Simulation summary

## W$_{2}$RhAl$_{3}$ in #166
r2SCAN results
density ρ: 10.64 g/cm³
⟨d$_{NN}$⟩: 2.520 angstrom
a-axis lattice constant: 5.066 angstrom
lattice constant c: 11.62 angstrom
average distance from the Rh site to its 6 nearest neighbors: 2.426 angstrom

## Y$_{3}$RhZn$_{2}$ in #123
HSE06 results
remark: doubtful: it includes the strain energy of another functional's geometry
formation enthalpy: -0.62 eV atom⁻¹

## TaWRh$_{4}$Ni$_{2}$ in #5
PBEsol results
calculated band gap: 0.00 eV

## Cu$_{7}$Ag in #225
EAM (force field) results
bulk modulus B: 113 GPa

## Mg$_{2}$GeSiO$_{6}$ in #9
rigid-ion Morse (force field) results
VRH shear modulus G: 45.36 GPa
VRH Young's modulus: 113.8 GPa
Hill-averaged Poisson ratio: 0.254
longitudinal sound velocity v$_{l}$ (polycrystalline): 6.270 km/s
aggregate shear-wave velocity V$_{S}$: 3.600 km/s
Debye temperature Θ$_{D}$ from the average sound velocity: 525.3 K

## CoNi12Au3 in P4/mmm
r²SCAN+rVV10 results
formation enthalpy: 0.09 eV atom⁻¹

## Ni$_{2}$AgAl$_{3}$ in #156
r2SCAN results
formation enthalpy: -0.17 eV atom⁻¹

## CdCo$_{3}$V$_{4}$O$_{12}$ in #204
PBEsol results
remark: doubtful
mean density of states in a window of roughly ±0.4 eV centred on E$_{F}$: 0.805 states/eV per atom
spin polarization near E$_{F}$: -22.41 %

## Al$_{4}$NP$_{2}$Sb in #38
BEEF-vdW results
formation enthalpy: -0.35 eV atom⁻¹

## Li2CrBr4 in C2/m, -0.8% biaxial strain in the (010) plane
HSE06 results
maximum first-shell Li–neighbour separation r$_{max}$: 2.876 angstrom
ε$_{zz}$ (z normal to the (010) plane): 0.571 %

## Co$_{2}$Cu$_{2}$Ni$_{3}$ in #160
SevenNet-l3i5 (machine-learned potential) results
remark: without LO-TO splitting
highest Γ-point phonon frequency: 339 1/cm

## InSbSTe2 in Cm
vdW-DF3-opt2 results
remark: doubtful: it includes the strain energy of another functional's geometry
formation enthalpy: -0.03 eV atom⁻¹